Within LAK on r²SCAN geometries, an O atom (bonded to 1 In and 2 Ga; 3.52 Å from the defect) at an O vacancy holding one H (charge -1; as H on metal; the missing O was bonded to 1 In and 2 Ga; nearest metals In at 1.8 Å, Ga at 1.8 Å, Ga at 2.4 Å, Zn at 2.8 Å and In at 2.9 Å) in amorphous phase of In-Ga-Zn-O with 2:3:1 cation stoichiometry (remark: such values missed their lab check; a learned potential made the glass; metals trap two of the electrons, and in HSE06 such forms are almost never as stable as charge +1) is found to have a ¹⁷O QCC (C_Q) of 5.43 MHz.